## Na₂Rb₄AsP in P-6m2, #187
PET-OMat-S+D3(BJ) (machine-learned potential) results
shear modulus (Hill average): 9.47 GPa
Young's modulus (Hill average): 23.41 GPa
elastic constant C11: 31.40 GPa
elastic constant C12: 11.33 GPa
elastic constant C13: 8.38 GPa
elastic constant C33: 18.88 GPa

## TaCsF₆ in Fm-3m, #225
PET-MAD-S 1.6 (machine-learned potential) results
shear modulus (Hill average): 8.41 GPa
Young's modulus (Hill average): 20.97 GPa
elastic constant C11: 40.12 GPa
elastic constant C12: 0.67 GPa
elastic constant C44: 4.34 GPa
Poisson's ratio (Hill average): 0.247

## NbTlO₄ in P2/c, #13
SevenNet-l3i5 (machine-learned potential) results
shear modulus (Hill average): 36.48 GPa
Young's modulus (Hill average): 99.76 GPa
Poisson's ratio (Hill average): 0.367
longitudinal speed of sound in a polycrystal: 4.817 km/s
transverse speed of sound in a polycrystal: 2.207 km/s
elastic Debye temperature: 312.1 K

## GaSbO₄ in P2₁/c, #14
MACE-MPA-0 (machine-learned potential) results
shear modulus (Hill average): 93.84 GPa
Young's modulus (Hill average): 239.0 GPa
Poisson's ratio (Hill average): 0.274
longitudinal speed of sound in a polycrystal: 6.914 km/s
transverse speed of sound in a polycrystal: 3.860 km/s
elastic Debye temperature: 571.4 K

## Zn₂MgSe₃ in Pmn2₁, #31
PET-MAD-S 1.6 (machine-learned potential) results
shear modulus (Hill average): 24.80 GPa
Young's modulus (Hill average): 64.79 GPa
Poisson's ratio (Hill average): 0.306
longitudinal speed of sound in a polycrystal: 4.421 km/s
transverse speed of sound in a polycrystal: 2.336 km/s
elastic Debye temperature: 270.0 K

## ordered In₀.₃₇₅Ga₀.₆₂₅Sb in R3m, #160
GGA-PBEsol results
shear modulus (Hill average): 24.46 GPa
Young's modulus (Hill average): 62.54 GPa
elastic constant C11: 81.63 GPa
elastic constant C12: 31.17 GPa
elastic constant C13: 26.76 GPa
elastic constant C33: 91.05 GPa

## CrVO4-type GaPO₄ in Cmcm, #63
GGA-PBEsol results
shear modulus (Hill average): 75.67 GPa
Young's modulus (Hill average): 185.8 GPa
Poisson's ratio (Hill average): 0.228
longitudinal speed of sound in a polycrystal: 6.992 km/s
transverse speed of sound in a polycrystal: 4.151 km/s

## Rb₂Te₅ in C2/m, #12
r²SCAN results
shear modulus (Hill average): 7.91 GPa
Young's modulus (Hill average): 20.25 GPa
Poisson's ratio (Hill average): 0.280
longitudinal speed of sound in a polycrystal: 2.331 km/s
transverse speed of sound in a polycrystal: 1.290 km/s

## SrCaLa4C2Sn2 in I4/mmm
PET-OMAD-S (machine-learned potential) results
shear modulus (Hill average): 34.57 GPa
Young's modulus (Hill average): 85.67 GPa
highest zone-centre vibration of the computed cell: 402.9 cm⁻¹
Poisson's ratio (Hill average): 0.239
longitudinal speed of sound in a polycrystal: 4.176 km/s
transverse speed of sound in a polycrystal: 2.446 km/s

## RbCO₃ in R-3c, #167
SevenNet-l3i5 (machine-learned potential) results
shear modulus (Hill average): 5.53 GPa
Young's modulus (Hill average): 15.05 GPa
elastic constant C11: 26.83 GPa
elastic constant C12: 13.64 GPa
elastic constant C13: 14.81 GPa
elastic constant C33: 21.52 GPa

## PoSe2 in C2/m
PET-MAD-S 1.6+D3(BJ) (machine-learned potential) results
shear modulus (Hill average): 10.34 GPa
Young's modulus (Hill average): 27.41 GPa
Poisson's ratio (Hill average): 0.325

## Ag₂BaSe₂ in I4/mmm, #139
PET-OMAD-S (machine-learned potential) results
shear modulus (Hill average): 21.23 GPa
Young's modulus (Hill average): 56.22 GPa
elastic constant C11: 87.88 GPa
elastic constant C12: 33.74 GPa
elastic constant C13: 37.78 GPa
elastic constant C33: 84.22 GPa

## Cs₂SI₃ClBr₂ in Fmm2, #42
PET-MAD-S 1.6 (machine-learned potential) results
shear modulus (Hill average): 5.51 GPa
Young's modulus (Hill average): 14.16 GPa
highest zone-centre vibration of the computed cell: 287.4 cm⁻¹
energy of mixing from Cs2SCl4Br2 and Cs2SI4Br2 in the I4/mmm structure: 13.76 meV/atom
Poisson's ratio (Hill average): 0.286
longitudinal speed of sound in a polycrystal: 2.080 km/s

## Ba3P2O2Te6 in P-3m1
GGA-PBEsol results
shear modulus (Hill average): 5.45 GPa
Young's modulus (Hill average): 15.30 GPa
elastic constant C11: 26.88 GPa
elastic constant C12: 23.42 GPa
elastic constant C13: 18.60 GPa
elastic constant C33: 76.80 GPa

## Nb2NiAl8 in P4/mmm
MACE-MPA-0 (machine-learned potential) results
shear modulus (Hill average): 63.27 GPa
Young's modulus (Hill average): 163.1 GPa
elastic constant C11: 190.0 GPa
elastic constant C12: 82.71 GPa
elastic constant C13: 100.8 GPa
elastic constant C33: 218.8 GPa

## InAl3NSb3 in R3m
HSE results
remark: doubtful: the cell is unstable against strain in DFT
shear modulus (Hill average): 16.95 GPa
Young's modulus (Hill average): 46.86 GPa
elastic constant C11: 97.74 GPa
elastic constant C12: 62.73 GPa
elastic constant C13: 44.52 GPa
elastic constant C33: 98.73 GPa